Computed values

| Formula | Space group | Case | Theory | Remark | Result |
|---|---|---|---|---|---|
| AuCu3-type UIn3 | - | Al on the In site (AlIn), 1 in 24 | GGA-PBEsol | doubtful: the result may have an error that comes from the set-up or the analysis | largest spin moment on one atom 2.398 μB |
| tetragonal KHBr2 | No. 140 | - | PET-MAD-S 1.6 (machine-learned potential) | - | elastic constant C44 5.94 GPa; Poisson's ratio (Hill average) 0.256; longitudinal speed of sound in a polycrystal 2.845 km/s; transverse speed of sound in a polycrystal 1.631 km/s; elastic Debye temperature 178.2 K |
| orthorhombic SrCaAuN (110) | No. 63 | 10.8 Å film | PET-OMAD-S+D3(BJ) (machine-learned potential) | - | surface energy 1.4 J/m² |
| rhombohedral ordered Ge3.5Si2.5C | No. 160 | neutral C self-interstitial (C_i), 42-atom cell, from the pure elements | LDA | doubtful: it includes the strain energy of another functional's geometry | defect formation energy 1.8 eV |
| tetragonal VPt6Pd | No. 123 | - | GGA-PBEsol | - | density of states within about 0.4 eV of the Fermi level 1.062 states/eV per atom |
| beta-HgS | No. 216 | Cl on the S site (ClS), 3.7% Cl | r²SCAN | - | lattice constant a 5.951 Å; mean distance from the doped site to its 4 nearest neighbours 2.913 Å; change in volume per atom 1.137 % |
| monoclinic Fe2Co3Pd2 | No. 12 | - | LDA | - | net moment 1.6 μB per atom |
| Ti4Co3NiSi4 | Pm | - | OFR2 | doubtful: it includes the strain energy of another functional's geometry | energy of formation -0.8 eV per atom |
| tetragonal Co2NiCu2 (110) | No. 107 | 3.5 Å film | GGA-PBEsol | - | work function 4.9 eV |
| TaNb2MoGe8 | Pm | Ga substituting for Ge (site 1 of 8), 1 in 16 | LDA | doubtful: it includes the strain energy of another functional's geometry | substitution energy 0.7 eV |
| hexagonal CoPd (11-20) | No. 187 | 5.3 Å film | r²SCAN | - | density of states within about 0.2 eV of the Fermi level 0.785 states/eV per atom; largest spin moment on one atom 2.348 μB |
| tetragonal Hf3Te2 | No. 139 | nanosheet, 1 layer | HISS | - | work function 4.1 eV |